{"compound": "an isolated pair of neutral Ne and Ge atoms", "system": "lowest electronic state found, head-on collision, by centre-of-mass energy", "method": "scalar-relativistic CCSD(T)", "remark": "not checked against measurements", "minimum internuclear distance at a collision energy of 1 eV [Å]": 1.938, "minimum internuclear distance at a collision energy of 3 eV [Å]": 1.639, "minimum internuclear distance at a collision energy of 10 eV [Å]": 1.340, "minimum internuclear distance at a collision energy of 30 eV [Å]": 1.100, "minimum internuclear distance at a collision energy of 100 eV [Å]": 0.863, "minimum internuclear distance at a collision energy of 1000 eV [Å]": 0.4296}
{"compound": "free pair of neutral zinc and antimony atoms", "system": "lowest electronic state found, head-on collision, by centre-of-mass energy", "method": "scalar-relativistic LDA", "remark": "not checked against measurements", "minimum internuclear distance at a collision energy of 1000 eV [Å]": 0.634, "minimum internuclear distance at a collision energy of 3000 eV [Å]": 0.4566}
{"compound": "free pair of neutral beryllium and xenon atoms", "system": "lowest electronic state found, head-on collision, by centre-of-mass energy", "method": "scalar-relativistic r2SCAN", "remark": "not checked against measurements", "minimum internuclear distance at a collision energy of 1000 eV [Å]": 0.382, "minimum internuclear distance at a collision energy of 3000 eV [Å]": 0.2368}
{"compound": "an isolated pair of neutral Br and Cs atoms", "system": "lowest electronic state found, head-on collision, by centre-of-mass energy", "method": "scalar-relativistic ωB97M-V", "remark": "not checked against measurements", "minimum internuclear distance at a collision energy of 1 eV [Å]": 2.173, "minimum internuclear distance at a collision energy of 3 eV [Å]": 2.080, "minimum internuclear distance at a collision energy of 10 eV [Å]": 1.870, "minimum internuclear distance at a collision energy of 30 eV [Å]": 1.583, "minimum internuclear distance at a collision energy of 100 eV [Å]": 1.246, "minimum internuclear distance at a collision energy of 300 eV [Å]": 0.950}
{"compound": "an isolated pair of neutral Cr and I atoms", "system": "lowest electronic state found, head-on collision, by centre-of-mass energy", "method": "scalar-relativistic ωB97M-V", "remark": "not checked against measurements", "minimum internuclear distance at a collision energy of 1 eV [Å]": 1.935, "minimum internuclear distance at a collision energy of 3 eV [Å]": 1.848, "minimum internuclear distance at a collision energy of 10 eV [Å]": 1.665, "minimum internuclear distance at a collision energy of 30 eV [Å]": 1.425, "minimum internuclear distance at a collision energy of 100 eV [Å]": 1.133, "minimum internuclear distance at a collision energy of 300 eV [Å]": 0.870}
{"compound": "free pair of neutral aluminum and phosphorus atoms", "system": "lowest electronic state found, head-on collision, by centre-of-mass energy", "method": "scalar-relativistic Hartree-Fock", "remark": "not checked against measurements", "minimum internuclear distance at a collision energy of 1000 eV [Å]": 0.392, "minimum internuclear distance at a collision energy of 3000 eV [Å]": 0.2384}
{"compound": "free pair of neutral potassium and nickel atoms", "system": "lowest electronic state found, head-on collision, by centre-of-mass energy", "method": "scalar-relativistic MP2", "remark": "not checked against measurements; less sure, as one determinant describes the pair poorly", "minimum internuclear distance at a collision energy of 1 eV [Å]": 1.882, "minimum internuclear distance at a collision energy of 3 eV [Å]": 1.656}
{"compound": "free pair of neutral vanadium and yttrium atoms", "system": "lowest electronic state found, head-on collision, by centre-of-mass energy", "method": "scalar-relativistic MP2", "remark": "not checked against measurements; less sure, as one determinant describes the pair poorly; far from CCSD(T), as second order isn't enough", "minimum internuclear distance at a collision energy of 1 eV [Å]": 1.653}